First-principles data

We ran r2SCAN+U on Y2FeCrO6 (space group P21/c) and found that its formation energy is -3.04 eV per atom.